Q: What does DFT-HSE06 give for Zn8S3Se2Te3 [Pm]?
A: The calculated largest eigenvalue gap in the neighborhood of the Fermi level is 1.873 eV and the calculated E_LUMO − E_HOMO is 1.873 eV.

Q: What does vdW-DF2 give for a substitutional Se impurity at the S site (next to 6 Pb) in lead tin sulfide (Pb3Sn2S5) [C2/m, no. 12] (1 out of 15) (remark: doubtful: the cells may differ in a second way, such as a distortion that only some of them made, so their differences needn't come from the stated change)?
A: The calculated largest eigenvalue gap in the neighborhood of the Fermi level is 0.241 eV and the calculated E_LUMO − E_HOMO is 0.241 eV.

Q: What does r2SCAN+rVV10 give for a neutral Bi vacancy (6-fold site) in ScBi3O6 [P21/c] (40-atom cell)?
A: The calculated largest eigenvalue gap in the neighborhood of the Fermi level is 1.330 eV and the calculated E_LUMO − E_HOMO is 0.000 eV.

Task: estimate the HISS result for cesium indium bromide (CsInBr3) [R-3, no. 148].
Answer: calculated largest eigenvalue gap in the neighborhood of the Fermi level 1.635 eV and calculated E_LUMO − E_HOMO 1.635 eV